formula & space group & case & theory & remark & result \\
\hline
Hf–O bond-breaking step in the wet etching of HfO2 (modeled by the Hf(OH)3-OHf(OH)3 cluster) by aqueous HO2⁻ with retention of the etchant's O–O bond & - & 3 added explicit waters, c(etchant) = 1 mol/L, via initial addition of the new group to the metal & ωB97M-V/SMD//B3LYP-D4 & this method missed its lab check; the metal has fewer neighbors than in many solids, so may react far more easily than its film; the metal may hold too few waters; ωB97M-V's barriers on metals are below measured ones; forms with a further bridge, which can be much lower, were left out & solvation contribution to the Gibbs free energy of activation (implicit solvent, 25 °C) 18.2 kJ mol⁻¹; ΔZPVE term in ΔG‡ (25 °C) -3.3 kJ mol⁻¹; ΔH‡_thermal (25 °C, excl. ZPE) -1.8 kJ mol⁻¹; entropy correction (-TΔS) to the Gibbs activation energy at 25 °C 0.7 kJ mol⁻¹ \\
Ti2CN & I41/amd & Cr migration by the vacancy mechanism, an ordered alloy, on Ti's site, paired with a vacancy of Ti & optB86b-vdW on r2SCAN geometries & the same calculation in r2SCAN missed its lab check & activation energy for diffusion with a frozen-in vacancy concentration 3.96 eV \\
Mo(110) with one threefold-site O atom per two top-layer Mo atoms (2×1 periodicity) & - & In atom (in C2H6In; bonded to 2 C, and to 2 O of the surface) of the adsorbed product of the step InMe3 → InMe2* + Me*, adsorbed at an areal density of 0.89/nm² & r2SCAN+rVV10 & the product may have lower forms & d(In–C) 2.14 Å; In–O bond length to the surface 2.25 Å; perpendicular height above the outermost heavy atom of the adsorbate-free substrate 1.9 Å \\
Ta2C & P-3m1 & vacancy-assisted Be migration, replacing tantalum, with a tantalum-site vacancy as its partner & PBEsol on r2SCAN geometries & not checked against measurements & Eb(solute–vacancy), with Eb > 0 for attraction 1.03 eV \\
a-InGaZnO (In:Ga:Zn = 1:1:2) & - & O atom (bonded to 1 Ga and 3 Zn; 3.66 Å from the defect) at interstitial H (charge +1; as a hydroxyl; nearest metals Ga at 2.5 Å, In at 2.6 Å, In at 2.7 Å, Ga at 2.9 Å and Zn at 3.0 Å) & LAK on r2SCAN geometries & such values missed their lab check; a learned potential made the glass & ¹⁷O quadrupole coupling C_Q (eQV_zz/h) -2.62 MHz \\
the reaction N2H4* → NH2NH* + H* on Rh(211) precovered with 1.7 acac per nm² & - & 1.78 nm² cell, acac: acetylacetonate & optB88-vdW//rev-vdW-DF2 & not checked against measurements & reaction energy relative to isolated adsorbed species, without coadsorbate interactions -0.11 eV \\
gallium zinc oxide (amorphous, 1 Ga per 2 Zn) & - & Zn atom (bonded to 4 O; 3.30 Å from the defect) at interstitial H (charge -1; as a hydroxyl; nearest metals Zn at 2.3 Å, Zn at 2.4 Å, Zn at 2.4 Å, Zn at 2.7 Å and Ga at 2.9 Å) & r²SCAN & not checked against measurements; a learned potential made the glass; it may ionize in a larger cell; metals trap two of the electrons, and in HSE06 such forms are almost never as stable as charge +1; includes a lasting rearrangement of the glass; without the cell's charged background, about 0.2 eV higher per unit of positive charge; with the core hole its sign may differ & ΔEB(Zn 1s, initial state) with respect to the pristine-film Zn average -0.36 eV; initial-state Zn 1s core-level shift (CLS) from the same atom's binding energy in the pristine structure -0.01 eV \\
wurtzite-type AlN with beryllium substituted on 4.17% and titanium on 4.17% of the cation sites & - & zero stress, one Al44Be2Ti2N48 SQS supercell, best unconstrained minimum-energy path found for switching 48 f.u. & HSE06 on r2SCAN+rVV10 geometries & - & calculated Eg (at the transition state) 3.95 eV \\
Ru(0001)-(2×2) with 0.25 ML of O in hcp sites & - & O atom (bonded to S, and to Ru of the surface) of intact adsorbed SO2, adsorbed at an areal density of 0.99/nm² & PBEsol ΔSCF on r2SCAN+rVV10 geometries & not checked against measurements & ΔBE(O 1s) vs. O bonded to S in SO2(g) (adsorbate-free surface work function Φ added) -4.13 eV \\
B1-phase AlN with Ga occupying 8.33% and Lu occupying 8.33% of cation sites & - & unstressed, disorder represented by a single Al40Ga4Lu4N48 quasirandom cell & HSE06 on r2SCAN+rVV10 geometries & this method missed its lab check & calculated Eg (counting any defect levels) 4.47 eV \\
isolated Ag adatom at the B-type step (triangular microfacet) on Zn(0001) & - & - & transition-state theory on r2SCAN+rVV10 & this method missed its lab check on barriers; only a scale, as the barrier is under 3 kT & adatom jump rate per path on the terrace at 25 °C 8.2e+11 s⁻¹; adatom jump rate per path on the terrace at 100 °C 8.9e+11 s⁻¹; adatom jump rate per path on the terrace at 250 °C 9.8e+11 s⁻¹; adatom jump rate per path on the terrace at 400 °C 1e+12 s⁻¹ \\
Au & Fm-3m & interstitial B next to a vacancy of Au & RPBE & not checked against measurements & formation energy relative to the most stable B site 0.26 eV \\
amorphous In-Ga-Zn oxide (In:Ga:Zn = 5:1:6) & - & In atom (bonded to 5 O; 3.99 Å from the defect) at an O vacancy (charge 0; the missing O was bonded to 2 In and 2 Zn; nearest metals In at 1.7 Å, Zn at 1.7 Å, In at 2.4 Å, Zn at 2.7 Å and Zn at 3.1 Å) & LAK on r2SCAN geometries & such values missed their lab check, which had only other elements; a learned potential made the glass & ¹¹⁵In quadrupolar coupling constant C_Q 114 MHz \\
wurtzite AlN & - & Pt-for-Al substitution (Pt(Al)), charge -2, spin 1/2, about C1 symmetry, nucleus: N with 3 Al at 1.80 to 1.84 Å and 1 Pt at 2.06 Å, 2.06 Å from the atom with the most spin & r2SCAN on HSE06 geometries & - & quadrupolar coupling constant CQ for nitrogen-14 1.77 MHz; N↑ − N↓ in the atom's Voronoi cell 0.068 electrons \\
m-HfO2 & - & Ti–C complex (Ti(Hf)–C(O)), charge -1, spin 1/2, on the O site with 4 Hf at a mean 2.20 Å, about C1 symmetry, nucleus: O with 1 Ti at 2.02 Å and 2 Hf at 2.04 to 2.10 Å, 2.73 Å from the atom with the most spin & r2SCAN on HSE06 geometries & this charge is never the stable one; in a test radical the isotropic part was over 25% off the all-electron value & ¹⁷O hyperfine coupling (Axx + Ayy + Azz)/3 -7.21 MHz; anisotropic ¹⁷O hyperfine coupling constant b (A∥ = a + 2b) -2.57 MHz \\
indium gallium oxide (amorphous, 1 In per 1 Ga) & - & O atom (neighbours Ga at 1.84 Å (which has 2 O), Ga at 1.86 Å (4 O), In at 2.15 Å (6 O); 2.94 Å from the defect) at an O vacancy holding one H (charge 0; as H on metal; the missing O was bonded to 3 In and 1 Ga; nearest metals Ga at 1.7 Å, In at 2.2 Å, In at 2.7 Å, In at 2.8 Å and Ga at 3.5 Å) & r²SCAN & not checked against measurements; a learned potential made the glass; this form is never the stable one in HSE06 & ¹⁷O isotropic hyperfine coupling constant -73.8 MHz; ¹⁷O hyperfine coupling Axx (smallest-magnitude principal value) -64.0 MHz; intermediate-magnitude principal component of the oxygen-17 hyperfine interaction -64.4 MHz; largest-magnitude principal value of the ¹⁷O hyperfine tensor -93.0 MHz \\